Simulation summary

compound & case & method & remark & result \\
\hline
the reaction Mo(N(CH3)2)4* → Mo(CH3NCH2)(N(CH3)2)3* + H* on Mo(111) & - & harmonic transition-state theory on optB88-vdW//rev-vdW-DF2 & the same calculation in rev-vdW-DF2 missed its lab check on barriers & log10 of the rate constant of the forward reaction in s⁻¹ at 200 °C 11.2; log10 of the rate constant of the forward reaction in s⁻¹ at 300 °C 11.4; log10 of the rate constant of the forward reaction in s⁻¹ at 400 °C 11.6; common logarithm of the rate constant of the back reaction in s⁻¹ per site, at 300 °C and unit coverages 2.6; log10 of the reaction probability per gas-surface collision at 300 °C 0.0 \\
reaction Ru(acac)* + O* → Ru* + CH3C(O)2CHC(CH3)O* on Ru(10-15) & acac: acetylacetonate & harmonic transition-state theory on RPBE//rev-vdW-DF2 & a much lower path may exist & log10 of the forward reaction rate per site in s⁻¹ at unit coverages and 200 °C -12.1; log10 of the forward reaction rate per site in s⁻¹ at unit coverages and 300 °C -7.7; log10 of the forward reaction rate per site in s⁻¹ at unit coverages and 400 °C -4.6; common logarithm of the rate constant of the back reaction in s⁻¹ per site, at 300 °C and unit coverages 5.6 \\
reaction Al(CH3CH(CH2)CH3)(N(CH3)2)* → Al(CH3CH(CH2)CH3)* + N(CH3)2* on Al-terminated Al3Ti(110) & - & harmonic transition-state theory on rev-vdW-DF2 & this method missed its lab check on barriers & log10 of the rate constant of the forward reaction in s⁻¹ at 200 °C 4.6; log10 of the rate constant of the forward reaction in s⁻¹ at 300 °C 6.1; log10 of the rate constant of the forward reaction in s⁻¹ at 400 °C 7.2; common logarithm of the rate constant of the back reaction in s⁻¹ per site, at 300 °C and unit coverages 8.1 \\
C–H scission step C5H5(a) → cyclo[CCHCHCHCH](a) + H(a) on the TiN(100) slab with N/Ti termination & - & harmonic transition-state theory on r2SCAN+rVV10//rev-vdW-DF2 & the same calculation in rev-vdW-DF2 missed its lab check on barriers & log10 of the rate constant of the forward reaction in s⁻¹ at 200 °C -9.5; log10 of the rate constant of the forward reaction in s⁻¹ at 300 °C -5.7; log10 of the rate constant of the forward reaction in s⁻¹ at 400 °C -3.1; common logarithm of the rate constant of the back reaction in s⁻¹ per site, at 300 °C and unit coverages 6.4 \\
reaction Ir(EtCp)(cod)* → Ir(cyclo[C(CHCH3)CHCHCHCH])(cod)* + H* on Ir(111) precovered with 5.0 O per nm² & 1.61 nm² cell, cod: 1,5-cyclooctadiene & harmonic transition-state theory on RPBE//rev-vdW-DF2 & may be too fast, as any rise to the separated fragments isn't counted & log10 of the rate constant of the forward reaction in s⁻¹ at 200 °C -0.8; log10 of the rate constant of the forward reaction in s⁻¹ at 300 °C 1.6; log10 of the rate constant of the forward reaction in s⁻¹ at 400 °C 3.3 \\
reaction C2H6* → 2 CH3* on Al-terminated γ-TiAl(110) & - & harmonic transition-state theory on rev-vdW-DF2 & this method missed its lab check on barriers & log10 of the rate constant of the forward reaction in s⁻¹ at 200 °C -16.9; log10 of the rate constant of the forward reaction in s⁻¹ at 300 °C -11.9; log10 of the rate constant of the forward reaction in s⁻¹ at 400 °C -8.3; common logarithm of the rate constant of the back reaction in s⁻¹ per site, at 300 °C and unit coverages -7.4; log10 of the reaction probability per gas-surface collision at 300 °C -24.2 \\
the reaction AlH(CH3)* → Al(CH3)* + H* on Al-terminated Al3Ta(110) & - & harmonic transition-state theory on RPBE//rev-vdW-DF2 & - & log10 of the rate constant of the forward reaction in s⁻¹ at 200 °C 7.1; log10 of the rate constant of the forward reaction in s⁻¹ at 300 °C 8.3; log10 of the rate constant of the forward reaction in s⁻¹ at 400 °C 9.2 \\
reaction CN* → C* + N* on Si/Ti-terminated C54-TiSi2(131) (axes a < b < c) & - & harmonic transition-state theory on optB88-vdW//rev-vdW-DF2 & the same calculation in rev-vdW-DF2 missed its lab check on barriers & log10 of the rate constant of the forward reaction in s⁻¹ at 200 °C -1.0; log10 of the rate constant of the forward reaction in s⁻¹ at 300 °C 1.5; log10 of the rate constant of the forward reaction in s⁻¹ at 400 °C 3.3 \\
the reaction Al(Me-amd)(C2H5)2* → Al(Me-amd)(C2H5)* + C2H5* on Al/Ni-terminated NiAl(110) & Me-amd: N,N'-dimethylacetamidinate & harmonic transition-state theory on optB88-vdW//rev-vdW-DF2 & the same calculation in rev-vdW-DF2 missed its lab check on barriers & log10 of the rate constant of the forward reaction in s⁻¹ at 200 °C 10.8; log10 of the rate constant of the forward reaction in s⁻¹ at 300 °C 11.2; log10 of the rate constant of the forward reaction in s⁻¹ at 400 °C 11.6; common logarithm of the rate constant of the back reaction in s⁻¹ per site, at 300 °C and unit coverages 8.8; log10 of the reaction probability per gas-surface collision at 300 °C 0.0 \\
Al(N(CH$_{3}$)$_{2}$)2(Cp)* → Al(N(CH$_{3}$)$_{2}$)2* + (Cp)* on the Al/Rh-terminated RhAl(110) surface & - & harmonic transition-state theory on optB88-vdW//rev-vdW-DF2 & the same calculation in rev-vdW-DF2 missed its lab check on barriers; an earlier saddle may be higher & log10 of the rate constant of the forward reaction in s⁻¹ at 200 °C 13.0; log10 of the rate constant of the forward reaction in s⁻¹ at 300 °C 13.1; log10 of the rate constant of the forward reaction in s⁻¹ at 400 °C 13.1; common logarithm of the rate constant of the back reaction in s⁻¹ per site, at 300 °C and unit coverages 5.0; log10 of the reaction probability per gas-surface collision at 300 °C 0.0 \\
CF* → C* + F* on Rh(111) & - & harmonic transition-state theory on r2SCAN+rVV10//rev-vdW-DF2 & the same calculation in rev-vdW-DF2 missed its lab check on barriers; the slab's lower magnetic state isn't used & log10 of the rate constant of the forward reaction in s⁻¹ at 200 °C -2.4; log10 of the rate constant of the forward reaction in s⁻¹ at 300 °C 0.3; log10 of the rate constant of the forward reaction in s⁻¹ at 400 °C 2.2; common logarithm of the rate constant of the back reaction in s⁻¹ per site, at 300 °C and unit coverages 1.5 \\
SiCl* + H* → HCl* + Si* on an Si-terminated tetragonal-phase MoSi$_{2}$(112) slab & - & harmonic transition-state theory on RPBE//rev-vdW-DF2 & the surface itself rearranges & log10 of the forward reaction rate per site in s⁻¹ at unit coverages and 200 °C -1.3; log10 of the forward reaction rate per site in s⁻¹ at unit coverages and 300 °C 1.3; log10 of the forward reaction rate per site in s⁻¹ at unit coverages and 400 °C 3.1; common logarithm of the rate constant of the back reaction in s⁻¹ per site, at 300 °C and unit coverages 9.5 \\
bond scission of adsorbed CH$_{3}$OH that gives CH$_{3}$* and OH* on the Si-terminated (111) surface of CoSi$_{2}$ & - & harmonic transition-state theory on rev-vdW-DF2 & this method missed its lab check on barriers & log10 of the rate constant of the forward reaction in s⁻¹ at 200 °C 3.4; log10 of the rate constant of the forward reaction in s⁻¹ at 300 °C 5.3; log10 of the rate constant of the forward reaction in s⁻¹ at 400 °C 6.7; common logarithm of the rate constant of the back reaction in s⁻¹ per site, at 300 °C and unit coverages -6.2; log10 of the reaction probability per gas-surface collision at 300 °C -6.4 \\
Ir(PF$_{3}$)* → Ir* + PF$_{3}$* on the Si-terminated IrSi(011) surface (b < a < c) & - & harmonic transition-state theory on r2SCAN+rVV10//rev-vdW-DF2 & the same calculation in rev-vdW-DF2 missed its lab check on barriers & log10 of the rate constant of the forward reaction in s⁻¹ at 200 °C -8.6; log10 of the rate constant of the forward reaction in s⁻¹ at 300 °C -5.0; log10 of the rate constant of the forward reaction in s⁻¹ at 400 °C -2.4; common logarithm of the rate constant of the back reaction in s⁻¹ per site, at 300 °C and unit coverages 3.8 \\